Calculated properties

Si-C cleavage by OH⁻(aq) in Si(OH)3-CH2SiH3 (cluster model for SiC or SiCO), no further explicit waters, etchant at 1 mol/L, associative path by ωB97M-V/SMD//B3LYP-D4 (remark: this method missed its lab check; the change with temperature is unreliable; with so few waters the separated reactants lie too high, so the etchant seems too reactive) => Gibbs free energy barrier at 80 °C (largest rise from the reactants or any preceding minimum) 83.8 kJ mol⁻¹, log10 of the reaction rate per bond in 1/s from the Eyring equation at 80 °C with 1 M etchant 0.5
cleavage of the Si–H bond in the Si(GeH3)(OH)2–H cluster model of SiGe by OH⁻ in aqueous solution, 3 added explicit waters, c(etchant) = 1 mol/L, along the associative path by ωB97M-V/SMD//B3LYP-D4 (remark: this method missed its lab check; the change with temperature is unreliable) => Gibbs free energy barrier at 80 °C (largest rise from the reactants or any preceding minimum) 48.2 kJ mol⁻¹, log10 of the reaction rate per bond in 1/s from the Eyring equation at 80 °C with 1 M etchant 5.7
Ge–Ge bond scission in Ge(SiH3)2(OH)-GeH3 (SiGe cluster model) by aqueous F⁻, direct reaction in 1 M etchant without forming an adduct, 3 extra explicit solvent waters by ωB97M-V/SMD//B3LYP-D4 (remark: this method missed its lab check; the change with temperature is unreliable; ωB97M-V's barriers for Ge and SiGe are far above those from measured etch rates) => Gibbs free energy barrier at 80 °C (largest rise from the reactants or any preceding minimum) 141.1 kJ mol⁻¹, log10 of the reaction rate per bond in 1/s from the Eyring equation at 80 °C with 1 M etchant -8.0
aqueous cleavage of the Si-O bond of Si(OH)-O at a bridgehead of the cage Si(OSiH2O)3SiH (a cluster model of SiO2) by F⁻, 3 added explicit waters, c(etchant) = 1 mol/L, along the associative path by ωB97M-V/SMD//B3LYP-D4 (remark: this method missed its lab check; the change with temperature is unreliable) => Gibbs free energy barrier at 80 °C (largest rise from the reactants or any preceding minimum) 68.2 kJ mol⁻¹, log10 of the reaction rate per bond in 1/s from the Eyring equation at 80 °C with 1 M etchant 2.8